Calculated properties

DFT-PBE predicts that YW3B2 (space group P6/mmm) has a mass density of 12.33 g cm⁻³, a decomposition energy (negative if stable) of 274 meV atom⁻¹, a cohesion energy of 7.02 eV per atom and an electronic density of states at the Fermi level N(EF) of 0.76 per eV per atom.
DFT-r2SCAN predicts that orthorhombic ScRh2B2 (space group Fddd) has a mass density of 6.71 g cm⁻³, a cohesion energy of 6.10 eV per atom and an electronic density of states at the Fermi level N(EF) of 0.441 per eV per atom.
DFT-PBE predicts that tetragonal Li5La2Ni2N4 (space group I4/mmm) has a mass density of 4.10 g cm⁻³, a decomposition energy (negative if stable) of -33 meV atom⁻¹, a cohesion energy of 4.28 eV per atom and an electronic density of states at the Fermi level N(EF) of 0.44 per eV per atom.
rev-vdW-DF2 gives orthorhombic NaOs2O2Br6 (space group Immm) a mass density of 5.96 g cm⁻³, a decomposition energy (negative if stable) of -18 meV atom⁻¹ and an electronic density of states at the Fermi level N(EF) of 0.61 per eV per atom.
r2SCAN+rVV10 predicts that kalistrontite (K2Sr(SO4)2) has a mass density of 3.40 g cm⁻³, a decomposition energy (negative if stable) of -14 meV atom⁻¹ and a cohesion energy of 4.81 eV per atom. Measurements on it find a density of 3.32 g/cm³ (kalistrontite, from X-ray cell).
DFT-PBE predicts that rhombohedral YSb(BO3)2 (space group R-3) has a mass density of 4.40 g cm⁻³, a decomposition energy (negative if stable) of 70 meV atom⁻¹ and a cohesion energy of 6.23 eV per atom.
r2SCAN+rVV10 gives monoclinic Ni3Sb2S2 (space group C2/m) a mass density of 6.74 g cm⁻³, a decomposition energy (negative if stable) of 33 meV atom⁻¹, a cohesion energy of 4.13 eV per atom and an electronic density of states at the Fermi level N(EF) of 0.28 per eV per atom.
r2SCAN+U predicts that Rb4Mn3F11 (space group P4/mmm) has a mass density of 3.98 g cm⁻³, a decomposition energy (negative if stable) of 18 meV atom⁻¹ and an electronic density of states at the Fermi level N(EF) of 0.13 per eV per atom.
DFT-r2SCAN predicts that RbTlCl2 (space group Fm-3m) has a mass density of 5.11 g cm⁻³, a decomposition energy (negative if stable) of 15 meV atom⁻¹ and a cohesion energy of 3.04 eV per atom.
r2SCAN+U gives hexagonal FeF3 (space group P63/mmc) a mass density of 3.25 g cm⁻³ and a decomposition energy (negative if stable) of 152 meV atom⁻¹. Measurements on FeF3 (R-3c) find a density of 3.52 g/cm³ (293 K).
DFT-PBE predicts that Cu4FeS5 (space group P2) has a mass density of 4.40 g cm⁻³, a decomposition energy (negative if stable) of 25 meV atom⁻¹, a cohesion energy of 3.70 eV per atom and an electronic density of states at the Fermi level N(EF) of 0.66 per eV per atom.
r2SCAN+rVV10 gives rhombohedral CoMnS2 (space group R3m) a mass density of 3.84 g cm⁻³, a decomposition energy (negative if stable) of 122 meV atom⁻¹ and a cohesion energy of 4.33 eV per atom.
DFT-r2SCAN gives monoclinic K2Cd3PbSb4 (space group Cm) a mass density of 5.40 g cm⁻³, a cohesion energy of 2.11 eV per atom and an electronic density of states at the Fermi level N(EF) of 0.20 per eV per atom.
DFT-r2SCAN gives tetragonal KBS2O8 (space group I-4) a mass density of 2.57 g cm⁻³, a decomposition energy (negative if stable) of 58 meV atom⁻¹ and a cohesion energy of 4.69 eV per atom.
DFT-PBE gives trigonal PbI2 (space group P-3m1) a mass density of 5.16 g cm⁻³, a decomposition energy (negative if stable) of -674 meV atom⁻¹ and a cohesion energy of 2.53 eV per atom. As measured, PbI2 (P-3m1) has a density of 6.16 g/cm³ (specific gravity) and a cohesive energy of 139.7 kcal/mol.
DFT-r2SCAN predicts that orthorhombic PbMoO(BO3) (space group Pmc21) has a mass density of 6.86 g cm⁻³, a decomposition energy (negative if stable) of 89 meV atom⁻¹ and a cohesion energy of 5.67 eV per atom.
DFT-r2SCAN gives tetragonal K4CuF6 (space group I4/mmm) a mass density of 3.01 g cm⁻³, a decomposition energy (negative if stable) of 24 meV atom⁻¹, a cohesion energy of 3.81 eV per atom and an electronic density of states at the Fermi level N(EF) of 0.10 per eV per atom.
r2SCAN+rVV10 gives Bi2B2O3Te3 (space group P321) a mass density of 6.03 g cm⁻³ and a cohesion energy of 4.76 eV per atom.
DFT-r2SCAN gives trigonal U2O3 (space group P-3m1) a mass density of 11.50 g cm⁻³, a cohesion energy of 7.05 eV per atom and an electronic density of states at the Fermi level N(EF) of 0.04 per eV per atom.
r2SCAN+U gives orthorhombic Bi4NiCoO8 (space group Pba2) a mass density of 8.01 g cm⁻³ and a decomposition energy (negative if stable) of 27 meV atom⁻¹.
DFT-PBEsol gives ScRh3B (space group P4/m) a mass density of 9.00 g cm⁻³ and an electronic density of states at the Fermi level N(EF) of 0.66 per eV per atom.
r2SCAN+U gives monoclinic WMoF6 (space group P2/c) a mass density of 5.75 g cm⁻³ and a decomposition energy (negative if stable) of -17 meV atom⁻¹.
DFT-r2SCAN predicts that tetragonal Ba2AmZrO6 (space group P4/mmm) has a mass density of 7.35 g cm⁻³, a decomposition energy (negative if stable) of 38 meV atom⁻¹ and a cohesion energy of 6.21 eV per atom.
DFT-r2SCAN gives orthorhombic NaLaO2 (space group Pnma) a mass density of 5.11 g cm⁻³, a decomposition energy (negative if stable) of 31 meV atom⁻¹ and a cohesion energy of 5.53 eV per atom.